r²SCAN predicts that Co solute at the Σ3 (112)[1-10] STGB in fcc Cu (segregation site: most compressed Cu, boundary area per solute atom = 0.63 nm²) (remark: this method missed its lab check) has an E_seg relative to a substitutional site in bulk Cu (negative if bound) of 0.09 eV. r²SCAN gives interfacial In in the Cu(111)/Ti-TiN(111) coincidence interface (Ti-terminated TiN) (solute in place of Cu, 1.1 Å away from the interface plane, areal density one solute per 0.66 nm², 4:3 cell matching, rotation angle 30°, TiN in-plane strains of -2.4% and -2.4%) (remark: not checked against measurements; an idealized interface, with no sites tried inside the TiN) an E_seg relative to a substitutional site in bulk Cu (negative if bound) of -0.15 eV. r²SCAN predicts that P at the Cu/TaN coincidence phase boundary, (111) plane of Cu against the N-terminated (0001) plane of WC-type TaN (solute replacing the most open Cu atom, one per 0.66 nm², 4:3 surface-cell coincidence, 30° rotation, strain on TaN -0.6% and -0.6%) (remark: not checked against measurements; an idealized interface, with no sites tried inside the TaN) has an E_seg relative to a substitutional site in bulk Cu (negative if bound) of 0.21 eV.